Computed values

According to LAK, zinc-blende boron monophosphide [F-43m] has a bulk modulus of 168 GPa. In experiments on it, the bulk modulus is 173 GPa.

According to PBEsol, TiMoN2 [P-3m1] has a volume of 9.6 Å³/atom.